DFT results

Zn4NiLa5 [P4/mmm]; DFT (r2SCAN); interband ε2 (0.5 eV): 56; interband ε2 (0.75 eV): 47; interband ε2 (1 eV): 32; interband ε2 (1.25 eV): 25; interband ε2 (1.5 eV): 25; interband ε2 (2 eV): 20
CoSmSi [P4/nmm]; DFT (r2SCAN); interband ε2 (0.5 eV): 33; interband ε2 (0.75 eV): 34; interband ε2 (1 eV): 32; interband ε2 (1.25 eV): 24; interband ε2 (1.5 eV): 18; interband ε2 (2 eV): 16
Sr2LaInO [P4/mmm]; r2SCAN+rVV10; interband ε2 (0.5 eV): 23; interband ε2 (0.75 eV): 17; interband ε2 (1 eV): 17; interband ε2 (1.25 eV): 18; interband ε2 (1.5 eV): 21; interband ε2 (2 eV): 15
PtNb7 [R-3m]; DFT (r2SCAN); interband ε2 (0.5 eV): 124; interband ε2 (0.75 eV): 85; interband ε2 (1 eV): 65; interband ε2 (1.25 eV): 49; interband ε2 (1.5 eV): 38; interband ε2 (2 eV): 29
BiAu2Sr [Fm-3m]; r2SCAN+rVV10; interband ε2 (3 eV): 7.5; interband ε2 (5 eV): 6.7
Nb2Ta9 [C2/m]; DFT (r2SCAN); interband ε2 (3 eV): 16; interband ε2 (5 eV): 17
Co3YB2 [P6/mmm]; DFT (r2SCAN); interband ε2 (3 eV): 12; interband ε2 (5 eV): 10
Ga2Ir2Sc [P4/mbm]; DFT (r2SCAN); interband ε2 (0.5 eV): 61; interband ε2 (0.75 eV): 42; interband ε2 (1 eV): 26; interband ε2 (1.25 eV): 20; interband ε2 (1.5 eV): 21; interband ε2 (2 eV): 13
SnRhS3 [P2_1/m]; r2SCAN+rVV10; interband ε2 (0.5 eV): 8.4; interband ε2 (0.75 eV): 7.0; interband ε2 (1 eV): 5.2; interband ε2 (1.25 eV): 15; interband ε2 (1.5 eV): 21; interband ε2 (2 eV): 12
CuGaTiSe3 [Cmcm]; DFT (r2SCAN); interband ε2 (3 eV): 10; interband ε2 (5 eV): 11
Pt4PdSr2As3 [P-4m2]; DFT (r2SCAN); interband ε2 (3 eV): 9.4; interband ε2 (5 eV): 5.9
Ga3IrRu2 [P4/mmm]; DFT (r2SCAN); interband ε2 (3 eV): 13; interband ε2 (5 eV): 6.5